HISS run on N on O's site with added H near the interface of amorphous HfO2 on amorphous In2O3, 0.6 Å into the amorphous In2O3 from interface 1 (remark: one site in one model; shallow levels aren't counted; the passivant doesn't stay bonded at the defect; includes a wider rearrangement of the stack; a more oxidized form may be more stable; its depth differs with its charge) finished: stable charge state at the a-In₂O₃ VBM = 6 e, equilibrium charge state at EF = EC in a-In₂O₃ = 0.00 e